Simulation summary

According to r2SCAN+rVV10, AcCuCl4 [P-6] has a calculated bandgap of 1.97 eV. According to r2SCAN, MoCoB3 [Cmcm] has a ΔEf of -0.31 eV per atom. According to r2SCAN, LaAu2 [P6/mmm] has a ΔEf of -0.89 eV per atom. At the r2SCAN+rVV10 level, Cs3As2Br9 [P-3m1] shows a ΔEf of -1.24 eV per atom. At the r2SCAN+rVV10 level, BaMg4SiAs2 [P63/mmc] shows a net magnetization of 0.00 μB per atom. At the r2SCAN level, SrPtAl [Pnma] shows a D_calc of 7.55 g/cm^3, a cohesive energy of 4.58 eV per atom and a density of states at the Fermi level of 0.48 per eV per atom. According to PBEsol, CsGaH4 [Pnma] has an atomic volume of 18.3 Å³ per atom. At the r2SCAN level, Zr3Ti4Al2 [P63/mmc] shows a D_calc of 5.04 g/cm^3, an energy above the lowest-energy combination of other phases of 88 meV atom⁻¹, a cohesive energy of 4.96 eV per atom and a density of states at the Fermi level of 0.74 per eV per atom.